First-principles data

Compound; Case; Theory; Remark; Result
bare Ir(111) surface; reaction Ru(tmm)(CO)3 → Ru(tmm)(CO)2* + CO* (Ru(tmm)(CO)3 = tricarbonyl(trimethylenemethane)ruthenium), 1.02 nm² periodic slab model; r2SCAN+rVV10; -; "Ru-C distance at the transition state (a bond that the reaction breaks) 2.91 Å; lower bound on the transition state's imaginary frequency 72 cm-1"
Mo(110), with half a layer of O in threefold hollows (2×1); reaction Ru(dmbd)(CO)3 → Ru(dmbd)(CO)2* + CO* (Ru(dmbd)(CO)3 = tricarbonyl(2,3-dimethylbutadiene)ruthenium), 1.12 nm² cell; r2SCAN+rVV10; -; "Ru-C distance at the transition state (a bond that the reaction breaks) 2.73 Å; lower bound on the transition state's imaginary frequency 59 cm-1; zero-point correction to the transition-state energy (relative to the separated reactants) -0.03 eV"
Si(100)-(2×1) with two H per dimer, one on each dimer atom; reaction Ru(dmbd)(CO)3 → Ru(dmbd)(CO)2* + CO (Ru(dmbd)(CO)3 = tricarbonyl(2,3-dimethylbutadiene)ruthenium), 1.18 nm² periodic slab model; r2SCAN+rVV10; -; "Ru-C distance at the transition state (a bond that the reaction breaks) 3.22 Å; lower bound on the transition state's imaginary frequency 30 cm-1; zero-point correction to the transition-state energy (relative to the separated reactants) -0.05 eV"
bare Pt(111); "reaction Ru(chd)(CO)3 → RuC9H8O3* (in which its Ru-C bond parts; Ru(chd)(CO)3 = tricarbonyl(1,3-cyclohexadiene)ruthenium), 1.07 nm² cell"; r2SCAN+rVV10; "its electronic state is in doubt; the saddle may be that of another motion"; "Ru-C distance at the transition state (a bond that the reaction breaks) 2.30 Å; lower bound on the transition state's imaginary frequency 38 cm-1"
hydroxylated (101) surface of α-cristobalite SiO2, 4.9 OH nm⁻², all single silanols; "reaction O-Ru(EtCp)* + H2O + H2O → O-Ru(OH)* + EtCpH + H2O (co-reactant's ligand exchange; following O-H* + Ru(EtCp)(dmpd) → O-Ru(EtCp)* + Hdmpd; the grafted Ru is bonded to one O and one OH of the surface; dmpd = 2,4-dimethylpentadienyl), 1.63 nm² simulation cell"; r2SCAN+rVV10; -; "Ru-C distance at the transition state (a bond that the reaction breaks, longest of 5) 2.15 Å; lower bound on the transition state's imaginary frequency 868 cm-1"
bare W(110) surface; reaction RuCpEt(CO)2 → Ru(C5H5)(CO)2* + Et* (RuCpEt(CO)2 = dicarbonyl(cyclopentadienyl)(ethyl)ruthenium), 1.13 nm² periodic slab model; r2SCAN+rVV10; -; "Ru-C distance at the transition state (a bond that the reaction breaks) 2.39 Å; lower bound on the transition state's imaginary frequency 212 cm-1"
bare TiN(100) surface; reaction Ru(tmm)(CO)3 → Ru(tmm)(CO)2* + CO* (Ru(tmm)(CO)3 = tricarbonyl(trimethylenemethane)ruthenium), 1.16 nm² periodic slab model; r2SCAN+rVV10; -; "Ru-C distance at the transition state (a bond that the reaction breaks) 2.74 Å; lower bound on the transition state's imaginary frequency 53 cm-1; zero-point correction to the transition-state energy (relative to the separated reactants) -0.06 eV"